First-principles data

When the etch step (*O)SiF3 + ClF3(g) → *OClF2 + SiF4(g) (ClF3 breaking the last Si-O back bond; once the site has reacted with 1 HF) on amorphous SiO2 with 4.1 F per nm² (at the Si that starts bonded to F at 1.56, F at 1.57, F at 1.57 and O at 1.61 Å, whose 1.61 Å bond breaks, 1.45 nm² cell) is calculated with r²SCAN+rVV10 (remark: one edge is a state of the slab's back; one patch of a glass that a learned potential made; one site of one small amorphous model; the surface is metastable, as it has a lower form), the highest occupied level of the slab (after the step, with any gaseous product gone, relative to vacuum) is -8.52 eV.
We ran r²SCAN+rVV10 on the reaction Si-H* + Cu(hfac)(vtms) → Si-Cu(vtms)* + Hhfac (ligand exchange on a hydrogen-ended surface; vtms = vinyltrimethylsilane) on (2×1) dimer reconstruction of silicon (100) bearing one chemisorbed hydrogen atom on each dimer atom (simulation box cross-sectional area: 1.18 nm2) (remark: its k-points omit Γ, so the gap may be too wide) and found that its highest occupied level of the slab (before the step, relative to vacuum) is -5.25 eV, its lowest unoccupied level of the slab (before the step, relative to vacuum) is -3.56 eV, its highest occupied level of the slab (after the step, with any gaseous product gone, relative to vacuum) is -4.16 eV and its lowest unoccupied level of the slab (after the step, with any gaseous product gone, relative to vacuum) is -2.48 eV.
We ran r²SCAN+rVV10 on the etch step (*Ge)GeCl3 + HF(g) → *GeH + GeCl3F(g) (HF breaking the last Ge-Ge back bond) on Ge(111), with one H on each top Ge atom (1.25 nm² cell) (remark: its k-points omit Γ, so the gap may be too wide) and found that its highest occupied level of the slab (before the step, relative to vacuum) is -5.34 eV, its lowest unoccupied level of the slab (before the step, relative to vacuum) is -3.85 eV and its highest occupied level of the slab (after the step, with any gaseous product gone, relative to vacuum) is -4.69 eV.
We ran r²SCAN+rVV10 on the etch step (*N)2SiF2 + PF5(g) → (*N)SiF3 + *N(PF4) (PF5 breaking the Si-N back bond; once the site has reacted with 1 HF; the site also has a dative bond to *NH2) on β-Si3N4(0001) with 6.0 NH2 and 6.0 NH per nm² (1.50 nm² cell) and found that its highest occupied level of the slab (before the step, relative to vacuum) is -4.58 eV, its lowest unoccupied level of the slab (before the step, relative to vacuum) is -0.71 eV, its highest occupied level of the slab (after the step, with any gaseous product gone, relative to vacuum) is -5.13 eV and its lowest unoccupied level of the slab (after the step, with any gaseous product gone, relative to vacuum) is -0.90 eV.